Computed values

Formula & Case & Functional & Remark & Shortest bond length F-Hf [Å] & Longest bond length F-Hf [Å] \\
\hline
fluorinated ($\bar{1}$11) face of monoclinic-phase HfO$_2$ carrying 18.3 fluorine atoms per square nanometer & surface F atom (bonded to 2 Hf; 0.3 Å below the adsorbate-free surface's top heavy atom; one of 2 alike) beside intact adsorbed Hf(NEtMe)4, surface coverage 0.76 nm⁻² & r2SCAN+rVV10 & the surface is metastable, as it has a lower form; a bond of the surface opens & 2.14 & 2.16 \\